Calculated properties

1. interstitial C at the coincidence interface of B20 CoSi(001) with TiN(001), Γ = 1/0.77 atoms/nm², 4:9 interface supercell, twisted by 0°, TiN lattice strained -2.4% and -2.4%: r2SCAN meta-GGA (remark: not checked against measurements; an idealized interface, with no sites tried inside the TiN; r2SCAN probably overstates its magnetism; the host has moments that may be an artifact; the interface was relaxed in a higher electronic state) ΔEFS of an interstitial solute, bulk CoSi site to TiN fracture surface (negative if bound) -2.15 eV
2. gaseous BMe2Br, name: bromodimethylborane: G0W0@ωB97X-D3(BJ)//ωB97X-D3(BJ) IE of occupied level 1, numbered from the top with degenerate levels merged 10.3 eV, IE of occupied level 2, numbered from the top with degenerate levels merged 11.0 eV, IE of occupied level 3, numbered from the top with degenerate levels merged 12.0 eV, IE of occupied level 4, numbered from the top with degenerate levels merged 12.5 eV, IE of occupied level 5, numbered from the top with degenerate levels merged 14.1 eV, IE of occupied level 6, numbered from the top with degenerate levels merged 14.5 eV
3. gaseous ZnMe(tBu), name: (tert-butyl)(methyl)zinc: CCSD(T)//ωB97X-D3(BJ) (remark: not checked against measurements; more diffuse functions might bind the anion more; the ion is at best metastable) AEA -0.36 eV, vertical detachment energy of the anion 0.24 eV
4. Sb_Nb substitutional defect in amorphous Ni60Nb40, mean value over the sites sampled: RPBE on r²SCAN geometries (remark: the same calculation in r2SCAN missed its lab check; a learned potential made the glass; only 1 site gave a value; sites were chosen for an easy hop of the host's atom) Q − Q_self for the vacancy hop, with Nb as the self-diffusing atom (barrier difference less binding) -0.37 eV
5. a-InGaZnO4 with OH (reconstructed) + 0.9 HCl nm⁻², recoil ejection of Cl from the surface, Cl knocked outward at 0° to the surface normal, no atom higher, 1 Cl-In bond to the substrate, 1.16 nm² supercell at 0 K: RPBE on r²SCAN geometries (remark: not checked against measurements; a learned potential made the glass) vertical dissociation energy for removing a neutral chlorine atom at fixed geometry 3.77 eV
6. β-Si3N4(0001) with 6.0 OH and 6.0 NH per nm², C atom (bonded to 3 H and C; one of 2 alike) of intact adsorbed AlMe2(OiPr), coverage 0.67 per nm²: r²SCAN on r²SCAN+rVV10 geometries (remark: the surface is metastable, as it has a lower form) ground-state Bader charge of C -0.01 e, q_Bader(C) with the core hole (hole charge included) -1.11 e, change in adsorbate Bader electron population from the ground state to the core-hole state (overestimates electron transfer) 0.07
7. ditantalum nitride (Ta2N) (P-3m1, trigonal), free-standing 0.71 nm thick (10-10) film, 8 atomic planes thick, tantalum outermost on each side, initially 0.89 Å from the tantalum plane beneath, conduction along [0001] at 300 K: PBEsol on rescaled r²SCAN geometries (remark: not checked against measurements; functionals differ widely on its moments) ballistic conductance per width G/W at -0.2 eV relative to the Fermi level 6.62 G₀/nm, ballistic conductance per width G/W at -0.1 eV relative to the Fermi level 7.36 G₀/nm, ballistic conductance per width G/W at +0.1 eV relative to the Fermi level 6.57 G₀/nm, ballistic conductance per width G/W at +0.2 eV relative to the Fermi level 7.04 G₀/nm
8. zirconium orthosilicate (ZrSiO4) (I41/amd, tetragonal), N-N pair (N_O–N_O), charge -1, spin 1/2, about C1 symmetry, nucleus: Zr with 7 O at 2.13 to 2.30 Å and 1 N at 2.16 Å, 2.16 Å from the atom with the most spin: HSE06 hybrid DFT (remark: this charge is never the stable one; the isotropic part is numerically unsure by about 3 MHz; the isotropic part lacks core polarization) isotropic hyperfine parameter a for zirconium-91 14.4 MHz
9. single Ti adatom on α-cristobalite SiO2(101) with 2.4 OSiMe3 and 2.4 OH per nm², no reaction with the surface: rev-vdW-DF2 (remark: the same calculation in r2SCAN+rVV10 missed its lab check; may include a change of the surface itself; an atom lies within the surface) adatom binding energy Eb, free-atom reference (positive = bound) 0.86 eV
10. Pca2_1 Hf0.5Zr0.5O2 (100) slab in vacuum (6 cation layers), P ∥ c, alternating Hf/Zr planes, 1×2 supercell, unpassivated, 2 Nd_Hf + 1 V_O per 51 Å² cell, dopants in the topmost cation layer of the face with the lower pre-doping vacuum level: r²SCAN+rVV10 (remark: not checked against measurements; the doped film is only metastable) mean effective coordination number (ECoN) of Nd 5.15, mean Nd–ligand bond length 2.348 Å, mean Nd Bader charge 2.15 e, shortest Nd–Nd distance 4.34 Å, nearest oxygen vacancy–neodymium distance 2.10 Å, average bond vector change in regions remote from the dopants 0.04 Å
11. alpha-aluminum oxide (R-3c, rhombohedral), vacancy-Zn pair (V_Al–Zn_Al), global-minimum configuration found for each charge state: DD-r²SCAN (remark: the spin is unsure; not checked against measurements) ΔV_rel (q = -1, EF = EV) 9.0 Å^3, relaxation volume ΔV_rel of the -1 charge state, Fermi energy at the conduction band edge 0.9 Å^3
12. interstitial H near the interface of nitrided SiO2 on Si0.75Ge0.25(110) strained to Si, Si0.75Ge0.25 side of interface 1, 9.5 Å in, coordinated by 2 Si when charged +1 and by 1 Si when charged -1: HSE06 hybrid DFT (remark: one site in one model; a metastable level; this method missed its lab check) (0/-1) charge transition level above the a-SiO2 VBM 4.04 eV, thermodynamic transition level (0/-1), energy below the conduction band minimum of amorphous SiO2 3.43 eV